Simulation summary

| compound | space group | system | functional | result |
|---|---|---|---|---|
| LaMnSi | P4/nmm | - | MACE-MPA-0 (machine-learned potential) | volume per atom 21.0 Å^3/atom |
| tetragonal ordered BaAu3Si0.5Ge0.5 | P4mm, no. 99 | 2 GPa | DFT-r2SCAN | a-axis lattice constant 6.455 Å; lattice parameter c 5.412 Å; density ρ 11.47 g/cm³; average nearest-neighbor distance 2.651 Å; distance from silicon to the closest atom in its first coordination shell 2.423 Å; maximum distance from Si to its first-shell neighbors 2.491 Å |